optB86b-vdW gives BaCaNb2O6 [P4/mmm] (remark: doubtful) a density of states within about 0.2 eV of the Fermi level of 0.248 states/eV per atom.

PBEsol predicts that MnFe$_{2}$Ni$_{9}$ [P4/mmm] ((001) in-plane biaxial strain of +1.5%) has a density of states within about 0.4 eV of the Fermi level of 0.851 states/eV per atom, a spin polarisation near the Fermi level of -35.35 %, a largest spin moment on one atom of 3.256 μB, an energy relative to the unstrained cell of 3.850 meV/atom and a mean in-plane stress, positive in tension of 3.761 GPa.

PBE+D3(BJ) predicts that In$_{3}$Sb$_{3}$SeTe$_{8}$ [Cm] has a lattice constant a of 21.82 Å, a lattice constant b of 4.261 Å, a lattice constant c of 11.02 Å, a density of 6.610 g/cm³, a mean distance to the nearest neighbour of 2.930 Å and a β of the conventional cell of 117.5 °.

PET-OMat-S (machine-learned potential) predicts that Si$_{3}$Ge$_{2}$Sn [P3m1] ((0001) in-plane biaxial strain of +1.2%) has a volume of 24.4 Å³/atom.

RPBE gives a freestanding sheet of GaS (ΔL/L$_{0}$ = +1% along the in-plane direction orthogonal to a shortest lattice vector, other dimensions clamped) a lowest optical phonon at the zone centre (negative if imaginary) of 70.11 cm⁻¹.

LDA predicts that La$_{2}$ScIn$_{9}$ [P-3m1] has a density of states within about 0.4 eV of the Fermi level of 0.485 states/eV per atom.

HSE06 gives a freestanding sheet of GeSe (isotropic in-plane strain of +1.5%) an ionization potential of 5.04 eV.

r2SCAN+rVV10 predicts that RuHfSr2O6 [I4/m] (remark: doubtful: it includes the strain energy of another functional's geometry) has a formation energy of -2.97 eV/atom.